First-principles data

We ran HSE on substitutional Li on the Nb site (Li_Nb) in L21 NbRu2Al (25% Li) and found that its DOS within ~0.4 eV of EF is 0.405 states/eV per atom. We ran r²SCAN+SOC on a neutral Sc vacancy defect (Vac_Sc) in Ba3Sc2TaO9 [#164] (30-atom cell) and found that its DOS within ~0.4 eV of EF is 0.863 states/eV per atom. We ran HSE on a neutral Ga vacancy defect (Vac_Ga) (9-fold site) in YPd6Ga4 [#187] (33-atom cell) and found that its DOS within ~0.4 eV of EF is 0.328 states/eV per atom. When AuCuInSn3 [#156] is calculated with r²SCAN+SOC, the DOS within ~0.4 eV of EF is 0.365 states/eV per atom. When Ag2Cu7 [#148] is calculated with HSE, the DOS within ~0.4 eV of EF is 0.229 states/eV per atom. When MnGa12 [#204] is calculated with r²SCAN, the DOS within ~0.4 eV of EF is 0.378 states/eV per atom, the spin polarization near the Fermi level is -10.30 % and the maximum atom-resolved spin moment is 3.451 Bohr magnetons. When Co4PtNi15 [P4/mmm] is calculated with rMS-RPBEl, the DOS within ~0.4 eV of EF is 1.034 states/eV per atom, the spin polarization near the Fermi level is -67.05 % and the maximum atom-resolved spin moment is 1.926 Bohr magnetons. When substitutional Ge on the In site (Ge_In) (next to 2 Ir) in BaIrIn4 [#51] (1 in 16) is calculated with GGA-PBEsol, the DOS within ~0.4 eV of EF is 0.309 states/eV per atom. When Hf2Pd9Sn [#123] is calculated with TASK, the DOS within ~0.4 eV of EF is 0.149 states/eV per atom. We ran GGA-PBEsol on substitutional Zn on the Cd site (Zn_Cd) in AgCd2AlO4 [#121] (1 in 8) and found that its DOS within ~0.4 eV of EF is 0.228 states/eV per atom. We ran GGA-PBEsol on Fe2Ir9Rh [#123] and found that its DOS within ~0.4 eV of EF is 1.133 states/eV per atom, its spin polarization near the Fermi level is 5.20 % and its maximum atom-resolved spin moment is 1.003 Bohr magnetons. When La2Au3Al4Ge [C222] is calculated with HISS, the DOS within ~0.4 eV of EF is 0.296 states/eV per atom. When Cr3Ir [Pm-3n] is calculated with r²SCAN+rVV10+SOC, the DOS within ~0.4 eV of EF is 1.278 states/eV per atom. We ran GGA-PBEsol on substitutional Sb on the As site (Sb_As) in Pd2AsTe [#14] (1 in 8) and found that its DOS within ~0.4 eV of EF is 0.463 states/eV per atom. We ran GGA-PBEsol on Hf3ZrMn2GaSb2 [Amm2] (remark: not the ground state) and found that its DOS within ~0.4 eV of EF is 0.648 states/eV per atom, its spin polarization near the Fermi level is 4.54 %, its Hill-averaged shear modulus GH is 24.15 GPa, its E_Hill is 67.07 GPa, its ω_max(Γ) of the simulation cell is 281.5 cm⁻¹ and its maximum atom-resolved spin moment is 3.483 Bohr magnetons. We ran GGA-PBEsol on In substituting for Ge in Mg2Co2Ge [P4/mbm] (12.5% In) and found that its DOS within ~0.4 eV of EF is 0.639 states/eV per atom, its net spin magnetization integrated over the cell is 0.001 Bohr magnetons and its maximum atom-resolved spin moment is 0.000 Bohr magnetons.